Calculated properties

| Formula | Symmetry | System | Method | Remark | Result |
|---|---|---|---|---|---|
| Ca2Pt7GaP3 | F222 | Se substituting for P (4-fold site), 1 in 12 | HSE | - | substitution energy 0.52 eV |
| thiospinel FeLu2S4 | - | - | PBEsol+DMFT | - | largest lasting moment of a d shell in the paramagnet 3.438 μB; largest instantaneous moment of a d shell 3.501 μB |
| YPo | Fm-3m | (0 0 1)-oriented surface, 15.6 Å thick | HISS | doubtful: it includes the strain energy of another functional's geometry | surface energy 0.11 J/m2 |
| SnTi4C2Se | P-6m2 | - | LDA | - | calculated band gap 0.00 eV |
| Ti5Sn2 | C2/m | V substituting for Ti (site 1 of 3), 1 in 20 | GGA-PBEsol | - | density of states within about 0.4 eV of the Fermi level 1.157 states/eV per atom; spin polarisation near the Fermi level -1.30 %; net spin moment of the cell 1.818 μB; largest spin moment on one atom 0.730 μB |
| Rb2MgClBr3 | Immm | (100) surface, 5.0 Å film | PET-OMAD-S (machine-learned potential) | - | surface energy 0.15 J/m2 |
| eulytine (bismuth orthosilicate) | - | Cd substituting for Bi (CdBi), site fraction 1/8 | r²SCAN | - | substitution energy 2.33 eV |
| CuBC4N4 | P-43m | W substituting for Cu, 1 in 4 | GGA-PBEsol | - | substitution energy 3.20 eV |
| Pd5Pt3 | R-3m | neutral Pt monovacancy (VPt), Pt-rich environment, 32 atoms per supercell | SevenNet-0 (machine-learned potential) | - | defect formation energy 1.27 eV |
| ordered Cd0.5Hg0.5S0.5Se0.5 | P3m1 | (11-20)-oriented surface, 6.4 Å thick | HSE | - | calculated smallest direct gap 2.346 eV |
| La8AsSe4S3 | R-3m | neutral La monovacancy (VLa) (next to 3 S and 3 Se), 32-site supercell | r²SCAN | - | mean outward shift of the defect site's first shell of neighbours 0.066 Å; largest shift of a host atom 0.132 Å |
| CoAu5 | - | (101) film, about 11 Å thick ({331} on the underlying cubic axes), with Zn for the outermost Au | GGA-PBEsol | - | work function 4.65 eV |